Calculated properties

When an isolated [100] nanowire with a diameter of 0.62 nm, made of tetragonal Al3Hf in I4/mmm (D0₂₂ structure, 7 atoms per repeat, Al5Hf2) is calculated with PBEsol on rescaled r²SCAN geometries (remark: this method missed its lab check on elements' work functions; run without spin, though it may be magnetic), the Φ is 3.67 eV.